DFT results

1. gallium phosphide (GaP) (Cm), (401)-oriented surface: DFT (r2SCAN) surface energy σ 0.88 J m-2; vs observed: GaP (zinc-blende, F-43m): surface energy = 1.9 J/m² ((110) face)